Simulation summary

With PBE0-D3(BJ), we obtain for the gas-phase reaction InH2Et → InH + C2H6 (remark: not checked against measurements) a reaction enthalpy at 298 K of -27.5 kJ/mol and a reaction entropy at 298 K and 1 bar of 110 J/(mol K).
Calculations on the oxidative addition Pt(CH₃)₂(g) + CH₄(g) → PtH(CH₃)₃(g) with CCSD(T)//ωB97X-D3(BJ) (remark: the same calculation in ωB97M-V missed its lab check on transition metals' reaction enthalpies; a species has a lower, rearranged form) yield a reaction enthalpy at 298 K of 82.9 kJ/mol.
Calculations on the gas-phase reaction TiI4 + SiH4 → TiHI3 + SiH3I with PBE0-D3(BJ) (remark: not checked against measurements) yield a reaction enthalpy at 298 K of 100.8 kJ/mol and a reaction entropy at 298 K and 1 bar of 42 J/(mol K).
With RPBE//PBE0-D3(BJ), we obtain for the gas-phase reaction NbBr4 → NbBr3 + Br (remark: not checked against measurements) a reaction enthalpy at 298 K of 325.1 kJ/mol.
Calculations on the gas-phase reaction Al(CH3CH(CH2)CH3)2Br → Al(CH3CH(CH2)CH3)(CH3)Br + CH3CHCH2 with rev-vdW-DF2//PBE0-D3(BJ) (remark: not checked against measurements) yield a reaction enthalpy at 298 K of 74.9 kJ/mol.
Calculations on the bimolecular gas-phase exchange Al(CH₃)₂Cl + AlH₃ → AlH(CH₃)₂ + AlH₂Cl with CCSD(T)//ωB97X-D3(BJ) (remark: not checked against measurements) yield a reaction enthalpy at 298 K of 8.8 kJ/mol.
Calculations on the gas-phase reaction SbH2(SiMe3) → SbH + SiHMe3 with r2SCAN-D4//PBE0-D3(BJ) (remark: not checked against measurements) yield a reaction enthalpy at 298 K of 120.4 kJ/mol.
With CCSD(T)//PBE0-D3(BJ), we obtain for the gas-phase reaction CH3CH(CH3)NCH2 → CH3CHCH3 + CH2N (remark: not checked against measurements) a reaction enthalpy at 298 K of 307.3 kJ/mol.
Calculations on the gas-phase reaction Si(NHEt)(OMe)3 → SiH(OMe)3 + HN=CHMe with ωB97M-V//PBE0-D3(BJ) (remark: not checked against measurements) yield a reaction enthalpy at 298 K of 164.4 kJ/mol, a Gibbs energy of reaction at 298 K and 1 bar of 111 kJ/mol, a Gibbs energy of reaction at 500 K and 1 bar of 73 kJ/mol and a Gibbs energy of reaction at 700 K and 1 bar of 36 kJ/mol.
Calculations on the gas-phase reaction Hf(tBu)Cl3 → HfHCl3 + Me2C=CH2 with ωB97M-V//PBE0-D3(BJ) (remark: not checked against measurements) yield a reaction enthalpy at 298 K of 111.3 kJ/mol, a Gibbs energy of reaction at 298 K and 1 bar of 61 kJ/mol, a Gibbs energy of reaction at 500 K and 1 bar of 24 kJ/mol and a Gibbs energy of reaction at 700 K and 1 bar of -12 kJ/mol.
Calculations on the gas-phase reaction Al(CH3CH(CH2)CH3)2F → Al(CH3CH(CH2)CH3)2 + F with r2SCAN-D4//PBE0-D3(BJ) (remark: not checked against measurements) yield a reaction enthalpy at 298 K of 656.0 kJ/mol.
Calculations on the gas-phase reaction Bi(OMe)3 + NH3 → Bi(NH2)(OMe)2 + MeOH with ωB97M(2)//PBE0-D3(BJ) (remark: not checked against measurements) yield a reaction enthalpy at 298 K of 35.5 kJ/mol.
Calculations on the gas-phase reaction Ti(OtBu)4 + HF → TiF(OtBu)3 + tBuOH with r2SCAN-D4//PBE0-D3(BJ) (remark: not checked against measurements) yield a reaction enthalpy at 298 K of -44.5 kJ/mol.
With r2SCAN-D4//PBE0-D3(BJ), we obtain for the gas-phase reaction In(OiPr)3 + HF → InF(OiPr)2 + iPrOH (remark: not checked against measurements) a reaction enthalpy at 298 K of -27.4 kJ/mol.
With r2SCAN-D4//PBE0-D3(BJ), we obtain for the gas-phase reaction La(Me-amd)3 + H2O → La(OH)(Me-amd)2 + HMe-amd (Me-amd: N,N'-dimethylacetamidinato) (remark: not checked against measurements) a reaction enthalpy at 298 K of 3.8 kJ/mol.
Calculations on the gas-phase oxidative addition RhCl(PF3) + CH3CH2I → Rh(C2H5)ClI(PF3) with r2SCAN-D4//ωB97X-D3(BJ) (remark: the same calculation in ωB97M-V missed its lab check on transition metals' reaction enthalpies) yield a reaction enthalpy at 298 K of -219.7 kJ/mol.